Task: estimate the DFT-PBEsol result for TiSc2SiO7 (space group Cm) (-0.5% strain applied along the [100] axis).
Answer: strain energy 0.225 meV atom⁻¹ and uniaxial stress (+ tensile, − compressive) -1.051 GPa